First-principles data

At the PBEsol ΔSCF on HSE06 geometries level, a Si atom (bonded to 1 H at 1.65 Å, 3 Si at 2.33 to 2.34 Å and 1 Ge at 2.56 Å; bonded to the added H; 8.5 Å into the Si0.75Ge0.25 from the interface) at interstitial H (charge -1; 8.5 Å into the Si0.75Ge0.25 from the interface) in a stack of SiO2 on Si0.75Ge0.25(110) strained to Si (remark: atoms' shifts narrowly missed their lab check; one small model of the interface; the frozen core made Si's shifts 12% too large in test molecules) shows a core-level Si 2p binding-energy shift (relative to the same atom without the defect) of -0.42 eV, an initial-state part of the Si 2p shift (relative to the same atom without the defect) of -0.45 eV and a final-state (screening) part of the Si 2p shift (relative to the same atom without the defect) of 0.03 eV.
At the PBEsol ΔSCF on HSE06 geometries level, a Ga atom (bonded to 3 As at 2.39 to 2.42 Å; 3.1 Å from the defect's centre; 6.1 Å into the In0.5Ga0.5As from the interface) at an As vacancy (charge +1; 7.9 Å into the In0.5Ga0.5As from the interface) in a stack of cation-terminated In0.5Ga0.5As(001) capped with Al2O3 (remark: atoms' shifts narrowly missed their lab check; one small model of the interface; the alloy is an ordered stand-in) shows a core-level Ga 2p binding-energy shift (relative to the mean line inside the In0.5Ga0.5As without the defect) of 0.53 eV, an initial-state part of the Ga 2p shift (relative to the mean line inside the In0.5Ga0.5As without the defect) of 0.60 eV and a final-state (screening) part of the Ga 2p shift (relative to the mean line inside the In0.5Ga0.5As without the defect) of -0.07 eV.
According to rev-vdW-DF2//r2SCAN+rVV10, the reaction O-H* + ZrCl4 → O-ZrCl3* + HCl at a full inhibitor layer of (dimethylamino)trimethylsilane (bound by SiMe3(NMe2) + H* → SiC3H9* + C2H7N; 2.8 per nm²), less one molecule per cell, on a-SiO2 (4.1 OH/nm²) (cell footprint 1.45 nm²) (remark: not checked against measurements; one patch of a glass that a learned potential made; the slab has a lower form) has a transition-state energy (relative to the separated reactants) of -0.11 eV, an activation barrier (from the adsorbed state) of 0.60 eV, a shift of the transition-state energy by the inhibitor (inhibited less uninhibited surface, each at its best site) of 0.35 eV, a reaction energy (from the separated reactants to the adsorbed products) of -0.39 eV and a reaction energy (from the separated reactants to the separated products) of 0.03 eV.
At the HSE06 (relaxed in HSE06) level, the fluorine-on-oxygen substitutional defect in amorphous indium-gallium-zinc oxide (In:Ga:Zn molar ratio of 3:2:1) (fourfold-coordinated O site, originally 1.88 Å from Ga, 1.98 Å from Zn, 2.36 and 2.58 Å from two In) (remark: a learned potential made the glass; not checked against measurements; one site in one model) shows a reaction energy of filling the O vacancy (negative if favourable) (from ½F2, charge 0 when empty and +1 when filled, Fermi level at the conduction band minimum) of -4.82 eV and a reaction energy of filling the O vacancy (negative if favourable) (from ½F2, charge +2 when empty and +1 when filled, Fermi level at the conduction band minimum) of -4.90 eV.
According to harmonic transition-state theory on rev-vdW-DF2, loss of H from cyclo[C(C(C)(CH2))CCHC(CH2)CHCH]* to the surface, giving cyclo[C(C(C)(CH2))CCC(CH2)CHCH]* + H*, on Ru(10-15) (remark: this method missed its lab check on barriers) has a log10 of the forward rate constant in s⁻¹ (200 °C) of 9.6, a log10 of the forward rate constant in s⁻¹ (300 °C) of 10.3, a log10 of the forward rate constant in s⁻¹ (400 °C) of 10.7 and a log10 of the backward rate constant in s⁻¹ (300 °C, per site at unit coverages) of 7.2.
According to r2SCAN+rVV10, a surface O atom (bonded to H and Al, and to Hf of the adsorbate; donating an H bond to Cl; 0.6 Å below the adsorbate-free surface's top heavy atom) beside intact adsorbed HfCp2Cl2 on a-Al2O3 (7.2 OH/nm²) (at a coverage of 0.90/nm²) (remark: one small patch, and a learned potential made the glass; the surface is metastable, as it has a lower form) has a bond length O-H of 0.97 Å, a bond length O-Al of 1.86 Å, a bond length O-Hf (to the adsorbate) of 2.14 Å and a hydrogen-bond length from H to its acceptor (donated to Cl) of 2.16 Å.
At the ωB97M-V//r2SCAN+rVV10 level, the reaction SiHCl3(g) → SiCl3* + H* (dissociative adsorption) at two neighbouring atoms of a step's edge (bare Si and bare Si) on stepped 4H-SiC(000-1) surface with bilayer steps, H-terminated except at the reaction site (cell cross-section 2.62 nm² parallel to the surface) (remark: r2SCAN+rVV10 missed its lab check on barriers; a barrierless path may exist; a spin crossing wasn't calculated; a structure isn't fully relaxed; its electronic state is in doubt) shows an activation barrier (from the adsorbed state) of 0.14 eV, a transition-state energy (relative to the separated reactants) of -0.32 eV, a reverse barrier of 3.22 eV and an overall barrier (largest rise from any state to a later one) of 0.14 eV.
According to r2SCAN+rVV10, Ag on Pd's site beside a vacancy of Se in free-standing monolayer PdSe2 (pentagonal) (remark: such values missed their lab check) has a transition level above valence band (+1/0) of -0.13 eV, a transition level below conduction band (+1/0) of 1.74 eV, a transition level relative to the vacuum level (+1/0) of -5.74 eV, a transition level above valence band (0/-1) of 0.99 eV, a transition level below conduction band (0/-1) of 0.62 eV and a transition level relative to the vacuum level (0/-1) of -4.62 eV.
According to optB88-vdW//rev-vdW-DF2, the reaction HCHO* → CH2* + O* on Si-terminated CoSi2(111) (remark: not checked against measurements) has a reaction energy (each species adsorbed separately) of -0.46 eV.
According to r2SCAN ΔSCF on r2SCAN+rVV10 geometries, an N atom (in F4H3MoN2; bonded to H, N and Mo) of the adsorbed product of the step N-MoF5* + N2H4 → N-MoF4(NHNH2)* + HF (earlier: MoF6 binds at N-H and loses F as HF) on β-Si3N4 (0001) facet functionalized with NH2 at 6.0/nm² and NH at 6.0/nm² (at a coverage of 0.67/nm²) (remark: not checked against measurements; the product may have lower forms) has an initial-state part of the N 1s shift (relative to N bonded to 2 H and N in gaseous N2H4) of 0.11 eV.
According to r2SCAN+rVV10, hydroxylated wurtzite ZnO(10-10) with 3.0 terminal OH, 3.0 bridging OH and 3.0 H2O per nm², with Si2Cl6 adsorbed (associative (non-dissociative) adsorption at 0.75 nm⁻²) (remark: at best metastable, as a reacted form is lower in r2SCAN+rVV10; a bond of the surface opens) has a shortest bond from adsorbate Si to surface O of 1.66 Å, a shortest hydrogen bond (O-H···Cl, from the surface's H to the acceptor) of 2.30 Å, a largest change in Si-Cl bond length on adsorption of 0.228 Å and a largest change in Si-Si bond length on adsorption of 0.049 Å.
At the CCSD(T)//ωB97X-D3(BJ) level, the gas-phase ion-pair formation e⁻ + Al(vinyl)3 → Al(vinyl)2⁺ + C2H3⁻ + e⁻ (remark: not checked against measurements) shows a thermochemical threshold energy at 0 K of 9.61 eV.
At the PBEsol + a Boltzmann size-effect model level, B2 PdAl [Pm-3m] (averaged over orientations, single crystal with fully diffuse surfaces) (remark: not checked against measurements; its bulk resistivity comes from a calculation that missed its lab check) shows a thin-film resistivity at 295 K (5 nm thick) of 16.1 μΩ cm, a thin-film resistivity at 295 K (10 nm thick) of 12.2 μΩ cm, a thin-film resistivity at 295 K (20 nm thick) of 9.97 μΩ cm and a thin-film resistivity at 295 K (50 nm thick) of 8.56 μΩ cm.
At the CCSD(T)//ωB97X-D3(BJ) level, the gas-phase dissociative electron attachment e⁻ + GeMe3Cl → GeMe2Cl⁻ + CH3 (remark: not checked against measurements) shows a thermochemical threshold energy at 0 K of 1.41 eV.
According to ωB97X-D3(BJ), gaseous Ta(NtBu)Br3⁺ (doublet, cation of: tribromo(tert-butylimido)tantalum) has a lowest Hirshfeld spin population on one Br atom of 0.01 and a highest Hirshfeld spin population on one Br atom of 0.09.
According to B3LYP-D4/C-PCM, the sixth transition state in the aqueous cleavage of the Ge-O bond of GeCl3-OGeH3 (a cluster model of GeO2) by H2O2 (keeping its O-O bond) (3 further explicit waters, etchant at 1 mol/L, associative path; at this point: H transfer) has a Ge-O distance (bond to the leaving group) of 2.029 Å and a magnitude of the imaginary frequency of 331 cm-1.